intermetallic CoSn₃ (I4₁/acd) / DFT (r2SCAN) / formation energy per atom: 0.09 eV per atom
zirconium tantalum germanide (Zr₂Ta₃Ge₄) (Pnma) / DFT (r2SCAN) / formation energy per atom: -0.68 eV per atom
strontium rhodium arsenide (SrRh₆As₄) (P6̄m2) / DFT (r2SCAN) / formation energy per atom: -0.68 eV per atom
zirconium niobium carbide (ZrNbC₂) (R3̄m) / DFT (r2SCAN) / formation energy per atom: -0.84 eV per atom
intermetallic ZrNi₄Sn (F4̄3m) / DFT (r2SCAN) / formation energy per atom: -0.36 eV per atom
Ge₂As₂Te₅ (P3̄m1) / r²SCAN+rVV10 / formation energy per atom: -0.01 eV per atom
MnCo5 (P-62m) / DFT (r2SCAN) / formation energy per atom: 0.09 eV per atom
zinc titanium niobium oxide (ZnTiNb₂O₈) (P2) / r²SCAN+rVV10 / formation energy per atom: -2.85 eV per atom
lithium molybdenum oxide (Li₃MoO₄) (Pmmn) / DFT (r2SCAN) / formation energy per atom: -2.25 eV per atom
LiMgSbO₄ (Imma) / r²SCAN+rVV10 / formation energy per atom: -2.21 eV per atom
(BrOF2)(PF6) (Pna21) / r²SCAN+rVV10 / formation energy per atom: -1.88 eV per atom
NaMnSi₂O₆ (C2/c) / r²SCAN+U / formation energy per atom: -2.73 eV per atom
yttrium iron aluminum silicide (Y₃FeAl₃Si₂) (P6̄2m) / DFT (r2SCAN) / formation energy per atom: -0.65 eV per atom
copper cadmium aluminum telluride (CuCdAlTe₃) (Cm) / r²SCAN+rVV10 / formation energy per atom: -0.42 eV per atom
NbVB4 (P6/mmm) / DFT (r2SCAN) / formation energy per atom: -0.75 eV per atom
YNb₂O₅N (P1) / DFT (r2SCAN) / formation energy per atom: -2.91 eV per atom
Ca3PCl3 (Pm-3m) / r²SCAN+rVV10 / formation energy per atom: -2.37 eV per atom
Ba2Ir3O8 (C2/m) / DFT (r2SCAN) / formation energy per atom: -1.58 eV per atom
Ge₅Te₆ (R3̄m) / rev-vdW-DF2 / formation energy per atom: -0.08 eV per atom
silver palladium oxide (AgPdO₂) (P2/m) / r²SCAN+rVV10 / formation energy per atom: -0.47 eV per atom
iron germanide (Fe₇Ge₄) (Cmcm) / DFT (r2SCAN) / formation energy per atom: 0.03 eV per atom
holmium(III) sulfide (Pnma) / HSE06+D3 / formation energy per atom: -2.44 eV per atom
Sc2V4O9 (P-3c1) / hybrid DFT (HSE06) / formation energy per atom: -3.06 eV per atom
NH₄Fe₃(SO₄)₂(OH)₆ (C2) / r²SCAN+U+rVV10 / formation energy per atom: -1.32 eV per atom
lithium tungsten oxide (Li₄WO₅) (I4) / DFT (r2SCAN) / formation energy per atom: -2.37 eV per atom
perfluoropentacene (C2/m) / HSE06+D3 / formation energy per atom: -0.55 eV per atom
NiMnF6 (R-3) / hybrid DFT (HSE06) / formation energy per atom: -2.46 eV per atom
Sc2ZrTe4 (C2/m) / rev-vdW-DF2 / formation energy per atom: -1.14 eV per atom
SrY2O4 (Pnma) / HSEsol / formation energy per atom: -3.55 eV per atom
calcium nickel germanide (Ca₃Ni₂Ge₃) (Cmcm) / DFT (r2SCAN) / formation energy per atom: -0.60 eV per atom
intermetallic Co₂WAl (Fm3̄m) / DFT (r2SCAN) / formation energy per atom: -0.19 eV per atom
chromium titanium oxide (CrTi₂O₅) (P1̄) / r²SCAN+U / formation energy per atom: -2.97 eV per atom